First-principles data

crystal	space group	system	method	remark	result
a shorted capacitor of wurtzite AlN (0001) between Pt(111) electrodes	-	8 cation planes thick, fcc Pt strained to fit the film, abrupt single-domain model, with 1/3 H added for each outermost cation at its top interface, polarized away from the top interface	r2SCAN+rVV10	not checked against measurements; an electrode reconstructed; an electrode reconstructed in the reference capacitor; includes any change in the interface's reconstruction	energy change from the stoichiometric interface (relative to H2 at 0 K, uncorrected) -0.70 eV per H added
Zn2SnO4 (P4122) with W on 12.5% of the Zn sites (3.1×10²¹ cm⁻³)	-	periodic array of neutral dopants, site beside 6 O, at the undoped r2SCAN lattice, site symmetry 2, no spin-orbit coupling	LAK on r2SCAN geometries	not checked against measurements	Fermi level above the conduction band edge (undoped host with as many electrons in rigid bands) 1.902 eV; density of states at the Fermi level (undoped host with as many electrons in rigid bands) 3.5e+21 per eV per cm³
TaSi2	P6222	Re on Ta's site	r2SCAN meta-GGA	-	Bader charge of Re -0.54 e; magnetic moment of Re 0 μB; relaxation volume -5.1 Å³; shortest Re-Si distance 2.57 Å; shortest Re-Ta distance 3.26 Å
zinc-blende AlP	F-43m	Fe on Al's site, neutral, 5 unpaired electrons	r2SCAN meta-GGA	-	displacement of Fe from the lattice site 0.00 Å
first intermediate in the aqueous cleavage of the Sc-O bond of Sc(OH)2(H2O)-OSi(OH)3 (a cluster model of a silicate of Sc) by HF with H3O⁺	-	3 further explicit waters, etchant at 1 mol/L, its parts already together, a path on which the metal first binds the new group; at this point: with the bond whole and a new group other than water on the metal	B3LYP-D4/C-PCM	-	Sc-O distance (bond to the leaving group) 1.971 Å; Sc-F distance (new bond) 1.925 Å; angle between the new bond and the bond to the leaving group 101 degrees
oxygen vacancy (V_O) close to the interface between amorphous ZrO2 and amorphous Al2O3	-	5.2 Å into the amorphous Al2O3 from interface 1, total charge +2, reaction: H in the O vacancy + H on a nearby anion → the vacancy + H2	r2SCAN + harmonic transition-state theory	one path at one site in one model; only H's modes are counted, with one too many at the saddle; no tunnelling; not checked against measurements	kinetic isotope effect on the forward rate, hydrogen over deuterium (at 125 °C) 2.3; kinetic isotope effect on the forward rate, hydrogen over deuterium (at 400 °C) 1.6
bixbyite In2O3	Ia-3	N on O's site next to Zn on In's site, charge +3, spin 1/2, on the In site with 6 O at a mean 2.19 Å, about C1 symmetry, nucleus: O with 1 N at 1.33 Å and 2 In at 2.29 to 2.31 Å, 1.33 Å from the atom with the most spin, mean of 2 alike	r2SCAN on HSE06 geometries	in a test radical the isotropic part was over 25% off the all-electron value	isotropic ¹⁷O hyperfine coupling a -26.5 MHz; axial ¹⁷O hyperfine coupling b (A∥ = a + 2b) -27.9 MHz
α-quartz SiO2	P3_221, no. 154	Ag on the Si site (Ag_Si), net spin 1 μB at charge -2 and 0 μB at charge -3, in a metastable form at charge -2	HISS	an unsure charge correction	mass-weighted displacement ΔQ between the charge states (-2/-3) 11.32 amu^½ Å; largest displacement of an atom between the charge states (-2/-3) 0.93 Å
Zr at the Σ13 (31-40)[0001] symmetric tilt grain boundary in hcp Ru	-	one solute atom per 0.83 nm²	r2SCAN meta-GGA	this method missed its lab check	segregation energy from a substitutional site in bulk Ru (negative if bound) (most stable site) -1.81 eV
extra Ta atom in amorphous fluorosilicate glass (SiOF) with 7% F	-	charge +3, Fermi level at mid-gap, mean over cells' lowest sites	PBEsol on r2SCAN geometries	not checked against measurements; the glass is a bond-switching model	solution energy (against bulk Ta) 7.16 eV; solution energy (against a free Ta atom) -1.77 eV
amorphous In-Ga oxide (In:Ga = 1:5)	-	In atom (bonded to 5 O; 2.50 Å from the defect) at an O vacancy (charge +2; the missing O was bonded to 2 In and 2 Ga; nearest metals Ga at 1.7 Å, Ga at 2.2 Å, In at 2.5 Å, In at 2.9 Å and Ga at 3.1 Å)	r2SCAN meta-GGA	not checked against measurements; a learned potential made the glass; includes a lasting rearrangement of the glass; without the cell's charged background, about 0.2 eV higher per unit of positive charge; with the core hole its sign may differ	initial-state In 1s binding-energy shift (relative to its element's mean in the defect-free film) 0.05 eV; initial-state In 1s binding-energy shift (relative to the same atom without the defect) 0.14 eV
c-Si	-	interstitial Ca atom (Ca_i), charge 0, spin 1, about C3v symmetry, nucleus: Si with 4 Si at 2.34 to 2.49 Å and 1 Ca at 2.82 Å, 2.82 Å from the atom with the most spin, mean of 3 alike	PBEsol on HSE06 geometries	probably depends on the cell's size; the isotropic part lacks core polarization	isotropic ²⁹Si hyperfine coupling a 1.48 MHz; axial ²⁹Si hyperfine coupling b (A∥ = a + 2b) -0.73 MHz
wurtzite GaN	P63mc	F on N's site next to F on N's site, charge +1, spin 1/2, about C1 symmetry, nucleus: Ga with 4 N at 1.94 to 1.95 Å, 3.2 Å from the atom with the most spin	HSE06 hybrid DFT	this charge is never the stable one	quadrupole coupling eQVzz/h of ⁶⁹Ga 3.64 MHz; field-gradient asymmetry η 0.57; net spin on the atom (in its Voronoi cell) 0.010 electrons; net s spin on the atom (in its PAW sphere) 0.003 electrons; net p spin on the atom (in its PAW sphere) 0.006 electrons; net d spin on the atom (in its PAW sphere) 0.001 electrons
HfSiO4	I4_1/amd, no. 141	Al–B complex (Al_Si–B_Si), charge -1, spin 1/2, about Cs symmetry, nucleus: B with 4 O at 1.45 to 1.62 Å, part of the defect, 1.62 Å from the atom with the most spin	PBEsol on HSE06 geometries	-	isotropic ¹¹B hyperfine coupling a -12.5 MHz; axial ¹¹B hyperfine coupling b (A∥ = a + 2b) 1.49 MHz; quadrupole coupling eQVzz/h of ¹¹B 1.20 MHz; net spin on the atom (in its Voronoi cell) -0.012 electrons
Si0.5Ge0.5(100)-2×1 with one H saturating the dangling bond of each dimer atom	-	etch step (*Ge)(*Si)GeF2 + HF(g) + H2O(g) → (*Ge)GeF3 + *SiH + H2O(g) (HF breaking the Ge-Si back bond, with H2O as the proton's relay; once the site has reacted with 1 HF), at the Ge that starts bonded to F at 1.75, F at 1.77, Si at 2.39 and Ge at 2.43 Å, whose 2.39 Å bond breaks, 1.22 nm² cell	transition-state theory on RPBE//r2SCAN+rVV10	r2SCAN+rVV10 missed its lab check on barriers; a lower path may exist; one random arrangement of the alloy	log10 of the rate constant of crossing the barrier in s⁻¹ (from the adsorbed state, 25 °C) -20.4
unsupported (100) nanosheet of 6 cation layers taken from the Pbcn polymorph of GeO2 (isostructural with α-PbO2)	-	indexed on a 4.3 × 5.3 × 4.8 Å cell, with 1 H2O taken up on each face per 25 Å² cell	LDA on r2SCAN+rVV10 geometries	not checked against measurements	energy relative to the bulk rutile (P42/mnm) phase and free H2O at 0 K 194.0 meV per cation; energy of the crystal that it was cut from relative to the bulk rutile (P42/mnm) phase 91.3 meV per cation